First-principles data

formula & symmetry & case & functional & remark & result \\
\hline
Nb5S4 & I4/m & - & r²SCAN & - & plasma frequency 3.1 eV; Fermi velocity vF (rms) 0.36 ×10⁶ m/s; sum of the spin-up and spin-down DOS at the Fermi energy 0.49 per eV per atom; λep 0.77; transport electron-phonon coupling constant 0.94; phonon energy at which the cumulative transport electron-phonon coupling reaches half its total 18 meV \\
zinc-blende Ge0.5Si0.5 & - & - & r²SCAN & signs depend on the cell's orientation & piezoelectric strain coefficient d14 0.5 pC/N \\
Rb3Mo2Br9 & P63/mmc & - & r2SCAN+U+rVV10 & - & constant-volume specific heat capacity at 298 K 0.291 J g⁻¹ K⁻¹ \\
Nb3Au & Pm-3n & Au 4f core level, reference: gold, in space group 225 & r²SCAN & - & binding energy with respect to EF 84.91 eV; XPS chemical shift 0.91 eV; initial-state BE shift 1.28 eV; screening correction to the initial-state core-level shift -0.37 eV \\